First-principles data

Crystal & Space group & Functional & E$_{form}$ [eV atom⁻¹] \\
\hline
Cd$_2$Zn$_2$SeTe$_3$ & Pmm2, orthorhombic & HSE06 & -0.63 \\
Mg$_2$CdHgSe$_4$ & I-42m, tetragonal & LDA & -0.81 \\
Hg$_2$OS & I-42d, tetragonal & r2SCAN & -0.20 \\
NaAlTe$_2$ & P-3m1, trigonal & SevenNet-0+D3(BJ) (machine-learned potential) & -0.63 \\